We ran r²SCAN+rVV10 on Hf in place of Zr at the 180° domain wall on (100) in polar orthorhombic (Pca21) Hf0.5Zr0.5O2 (with the tetragonal pattern kept and the polar layers in register, cations ordered in planes that alternate along c, charge 0, defect at (0.5, 0, 0.5) of the non-polar parent's cell, one defect per 51 Å² of wall) (remark: not checked against measurements; the fixed cell favours places midway through a step) and found that its defect–wall interaction energy, with attraction counted as positive is 0.003 eV.

We ran PBEsol on r²SCAN+rVV10 geometries on Si in place of Hf at the head-to-tail 90° domain wall on (011) in polar orthorhombic (Pca21) Hf0.5Zr0.5O2 (a twin that exchanges b and c, by the operation (a,c,b), cations ordered in planes that alternate along a, charge 0, defect at (0, 0, 0) of the non-polar parent's cell, one defect per 75 Å² of wall) (remark: not checked against measurements; the wall slides freely from some places; the wall is held partway through a step, so it depends on the defects' spacing) and found that its defect–wall interaction energy, with attraction counted as positive is 0.409 eV.

When tetragonal BaTiO3 with Nb replacing Ti at the 180° domain wall on (100) (SrTiO3-clamped a and b axes, net charge +1 on the defect, crystal coordinates (0.5, 0.5, 0.5) in the non-polar parent cell, defect density on the wall 1 per 65 Å²) is calculated with LDA on r²SCAN+rVV10 geometries (remark: not checked against measurements; uncorrected for its images' field, which can attract the wall), the defect–wall interaction energy, with attraction counted as positive is 0.003 eV and the magnitude of ΔE between the domains on either side of the wall is 0.001 eV.

When the tantalum impurity occupying the titanium site at a head-to-tail 90° domain wall parallel to (101) in the tetragonal phase of PbTiO3 (defect coordinates (0.5, 0.5, 0.5) referred to the nonpolar parent cell, charge q = +1, wall coverage of one defect per 89 Å²) is calculated with PBEsol on r²SCAN+rVV10 geometries (remark: not checked against measurements; the periodic cell distorts the wall's potential step; uncorrected for its images' field, which can attract the wall), the defect–wall interaction energy, with attraction counted as positive is 0.078 eV and the magnitude of ΔE between the domains on either side of the wall is 0.003 eV.

We ran LDA on r²SCAN+rVV10 geometries on 180° domain wall on (100) in ferroelectric orthorhombic Pca2_1 HfO2 with Ce substituted for Hf at the wall (no sign change of the tetragonal X2⁻ mode, polar layers in register, net charge 0, defect at fractional position (0, 0, 0) of the nonpolar parent, wall area 51 Å² per defect) (remark: not checked against measurements; the fixed cell favours places midway through a step) and found that its defect–wall interaction energy, with attraction counted as positive is 0.106 eV.

When substitutional Ca on the Ga site at the 180° domain wall lying in the (21-30) plane of wurtzite GaN (IDB* inversion domain boundary, kinks every 2½ unit cells, wall step by motion of these kinks, defect charge -1, 1 defect per 87 Å² of wall) is calculated with HSE06 on r²SCAN+rVV10 geometries (remark: not checked against measurements; uncorrected for its images' field, which can attract the wall), the defect–wall interaction energy, with attraction counted as positive is 0.181 eV and the magnitude of ΔE between the domains on either side of the wall is 0.000 eV.

We ran r²SCAN+rVV10 on a vacancy of Al paired with O in place of N at the 180° domain wall on (11-20) in wurtzite AlN (the armchair inversion boundary, charge -2, defect at (0.333, 0.667, 0) and (0.333, 0.667, -0.5) of the non-polar parent's cell, one defect per 107 Å² of wall) (remark: not checked against measurements; the defect partly reverses its neighbours; uncorrected for its images' field, which can attract the wall) and found that its defect–wall interaction energy, with attraction counted as positive is 0.269 eV and its magnitude of ΔE between the domains on either side of the wall is 0.870 eV.

When 180° domain wall on (010) in ferroelectric orthorhombic Pca2_1 Hf0.5Zr0.5O2 with Sm substituted for Hf at the wall (Pbca-like wall with tetragonal mode reversed and polar layers in registry, layered cation order along c, q = -1, defect at (0, 0, 0) in the nonpolar parent cell, one defect per 53 Å² of wall) is calculated with LDA on r²SCAN+rVV10 geometries (remark: not checked against measurements; uncorrected for its images' field, which can attract the wall), the defect–wall interaction energy, with attraction counted as positive is 0.050 eV and the magnitude of ΔE between the domains on either side of the wall is 0.001 eV.

We ran HSE06 on r²SCAN+rVV10 geometries on Nd in place of Al at the 180° domain wall on (10-10) in wurtzite AlN (the zigzag inversion boundary IDB*, charge 0, one defect per 93 Å² of wall) (remark: not checked against measurements) and found that its defect–wall interaction energy, with attraction counted as positive is 0.041 eV and its magnitude of ΔE between the domains on either side of the wall is 0.000 eV.

We ran LDA on r²SCAN+rVV10 geometries on Hf in place of Zr at the 180° domain wall on (100) in polar orthorhombic (Pca21) ZrO2 (with the tetragonal pattern reversed and the polar layers in register, charge 0, defect at (0, 0, 0) of the non-polar parent's cell, one defect per 51 Å² of wall) (remark: not checked against measurements) and found that its defect–wall interaction energy, with attraction counted as positive is 0.002 eV and its magnitude of ΔE between the domains on either side of the wall is 0.000 eV.

When 180° domain wall on (010) in ferroelectric orthorhombic Pca2_1 HfO2 with Si substituted for Hf at the wall (with the tetragonal pattern reversed and the polar layers in register, which is locally Pbca, at +1% biaxial strain across the polar axis, charge 0, defect at (0, 0, 0) of the non-polar parent's cell, one defect per 53 Å² of wall) is calculated with r²SCAN on r²SCAN+rVV10 geometries (remark: not checked against measurements), the defect–wall interaction energy, with attraction counted as positive is -0.005 eV and the magnitude of ΔE between the domains on either side of the wall is 0.000 eV.

When an La_Hf–V_O pair at the 180° domain wall lying in the (010) plane of the polar o-phase (Pca2₁) of HfO2 (sign change of the tetragonal order parameter at a locally Pbca wall, polar sheets in register, charge +1 defect at (x, y, z) = (0, 0, 0) and (-0.25, -0.25, -0.25) of the nonpolar parent cell, 3-fold O site, one such defect every 53 Å² of wall) is calculated with LDA on r²SCAN+rVV10 geometries (remark: not checked against measurements; the defect changes its form as the wall passes; a layer can be half reversed, so the wall's places are only nominal; uncorrected for its images' field, which can attract the wall), the defect–wall interaction energy, with attraction counted as positive is -0.019 eV.

We ran PBEsol on r²SCAN+rVV10 geometries on an Sc_Al + O_N complex at the (10-10)-plane 180° domain wall in wurtzite AlN (zigzag inversion domain boundary IDB*, charge state +1, defect at fractional coordinates (0.333, 0.667, 0) and (0.333, 0.667, -0.5) of the non-polar parent cell, one defect per 93 Å² of wall) (remark: not checked against measurements; uncorrected for its images' field, which can attract the wall) and found that its defect–wall interaction energy, with attraction counted as positive is 0.052 eV and its magnitude of ΔE between the domains on either side of the wall is 0.258 eV.

When tetragonal BaTiO3 with K replacing Ba at the 180° domain wall on (100) (SrTiO3-clamped a and b axes, net charge -1 on the defect, crystal coordinates (0, 0, 0) in the non-polar parent cell, defect density on the wall 1 per 65 Å²) is calculated with HSE06 on r²SCAN+rVV10 geometries (remark: not checked against measurements; uncorrected for its images' field, which can attract the wall), the defect–wall interaction energy, with attraction counted as positive is 0.001 eV and the magnitude of ΔE between the domains on either side of the wall is 0.000 eV.

We ran PBEsol on r²SCAN+rVV10 geometries on an Y_Hf–V_O pair at the 180° domain wall lying in the (110) plane of the polar o-phase (Pca2₁) of Hf0.5Zr0.5O2 (tetragonal mode changes sign, polar-layer registry maintained, [001] cation ordering in alternating layers, defect charge +1, coordinates (0, 0, 0) and (0.25, -0.25, -0.25) referred to the paraelectric parent cell, 3-fold coordinated oxygen position, one complex in 74 Å² of wall) (remark: not checked against measurements; the defect changes its form as the wall passes; a layer can be half reversed, so the wall's places are only nominal; the wall slides freely from some places; the wall is held partway through a step, so it depends on the defects' spacing; uncorrected for its images' field, which can attract the wall) and found that its defect–wall interaction energy, with attraction counted as positive is 0.651 eV.

We ran HSE06 on r²SCAN+rVV10 geometries on the Ta_Li defect at the (11-20) 180° domain wall in R3c LiNbO3 (Y wall, defect charge +4 e, site (0.25, 0.25, 0.25) of the paraelectric rhombohedral parent cell, A_wall = 82 Å² per defect) (remark: not checked against measurements; a deeper place may be missing; uncorrected for its images' field, which can attract the wall) and found that its defect–wall interaction energy, with attraction counted as positive is 0.074 eV.

When an Y_Al + O_N complex at the (10-10)-plane 180° domain wall in wurtzite AlN (zigzag inversion domain boundary IDB*, charge state +1, defect at fractional coordinates (0.333, 0.667, 0) and (0.333, 0.667, -0.5) of the non-polar parent cell, one defect per 93 Å² of wall) is calculated with PBEsol on r²SCAN+rVV10 geometries (remark: not checked against measurements; uncorrected for its images' field, which can attract the wall), the defect–wall interaction energy, with attraction counted as positive is 0.013 eV and the magnitude of ΔE between the domains on either side of the wall is 0.374 eV.

When substitutional Yb on the Ga site at the 180° domain wall lying in the (10-10) plane of wurtzite GaN (zigzag IDB*, defect charge 0 e, 1 defect/99 Å² of domain wall) is calculated with r²SCAN+rVV10 (remark: not checked against measurements), the defect–wall interaction energy, with attraction counted as positive is 0.112 eV and the magnitude of ΔE between the domains on either side of the wall is 0.000 eV.

We ran HSE06 on r²SCAN+rVV10 geometries on 180° domain wall on (010) in ferroelectric orthorhombic Pca2_1 HfO2 with Al substituted for Hf at the wall (Pbca-type wall (tetragonal X2⁻ mode changes sign, polar layers in register), net charge -1, defect at fractional position (0, 0, 0) of the nonpolar parent, wall area 53 Å² per defect) (remark: not checked against measurements; uncorrected for its images' field, which can attract the wall) and found that its defect–wall interaction energy, with attraction counted as positive is 0.011 eV and its magnitude of ΔE between the domains on either side of the wall is 0.000 eV.

We ran HSE06 on r²SCAN+rVV10 geometries on Sc in place of Ga paired with O in place of N at the 180° domain wall on (10-10) in wurtzite GaN (the zigzag inversion boundary IDB*, charge +1, defect at (0.333, 0.667, 0) and (-0.333, 0.333, 0) of the non-polar parent's cell, one defect per 99 Å² of wall) (remark: not checked against measurements; uncorrected for its images' field, which can attract the wall) and found that its defect–wall interaction energy, with attraction counted as positive is 0.270 eV and its magnitude of ΔE between the domains on either side of the wall is 0.000 eV.

We ran r²SCAN on r²SCAN+rVV10 geometries on N in place of O at the 180° domain wall on (100) in tetragonal PbTiO3 (with a and b clamped to SrTiO3, charge -1, defect at (0.5, 0, 0.5) of the non-polar parent's cell, one defect per 65 Å² of wall) (remark: not checked against measurements; uncorrected for its images' field, which can attract the wall) and found that its defect–wall interaction energy, with attraction counted as positive is 0.043 eV and its magnitude of ΔE between the domains on either side of the wall is 0.001 eV.

We ran HSE06 on r²SCAN+rVV10 geometries on a vacancy of O at the head-to-tail 90° domain wall on (101) in tetragonal PbTiO3 (defect coordinates (0.5, 0.5, 0) referred to the nonpolar parent cell, charge q = +2, wall coverage of one defect per 89 Å²) (remark: not checked against measurements; the periodic cell distorts the wall's potential step; uncorrected for its images' field, which can attract the wall) and found that its defect–wall interaction energy, with attraction counted as positive is 0.182 eV and its magnitude of ΔE between the domains on either side of the wall is 0.311 eV.

When N-bonded Hi⁺ at the (10-10) 180° domain wall in w-AlN (zigzag IDB*, defect charge +1 e, 1 defect/185 Å² of domain wall) is calculated with PBEsol on r²SCAN+rVV10 geometries (remark: not checked against measurements; uncorrected for its images' field, which can attract the wall), the defect–wall interaction energy, with attraction counted as positive is 0.550 eV and the magnitude of ΔE between the domains on either side of the wall is 0.000 eV.

When Ta in place of Ga at the 180° domain wall on (21-30) in wurtzite GaN (an IDB* with a kink every 2½ cells, whose step moves those kinks, charge +2, one defect per 87 Å² of wall) is calculated with PBEsol on r²SCAN+rVV10 geometries (remark: not checked against measurements; uncorrected for its images' field, which can attract the wall), the defect–wall interaction energy, with attraction counted as positive is 0.199 eV and the magnitude of ΔE between the domains on either side of the wall is 0.000 eV.